Simulation summary

Compound & Case & Method & Remark & Result \\
\hline
a-SiO$_2$ with an OH site density of 4.1 sites/nm² & tricarbonyl(cycloheptatriene)molybdenum adsorbed on a full inhibitor layer of butylphosphonic acid (bound by BuPO3H2 + OH* → PC4H10O3* + H2O; 3.4 per nm²), simulation cell cross-section 1.45 nm² & transition-state theory on rev-vdW-DF2//r2SCAN+rVV10 & not checked against measurements; one patch of a glass that a learned potential made; the slab has a lower form; with estimated vibrations & log10 of the rate constant of molecular desorption in s⁻¹ (150 °C) 12.4 \\
pristine W(110) & tetrakis(dimethylamido)hafnium adsorbed on a full inhibitor layer of isopropanol (bound by iPrOH → C3H7O* + ½ H2; 4.0 per nm²), simulation cell cross-section 1.48 nm² & transition-state theory on optB88-vdW//r2SCAN+rVV10 & not checked against measurements; with estimated vibrations & log10 of the rate constant of molecular desorption in s⁻¹ (150 °C) 9.8; log10 of the rate constant of molecular desorption in s⁻¹ (250 °C) 11.6; log10 of the rate constant of molecular desorption in s⁻¹ (350 °C) 12.8 \\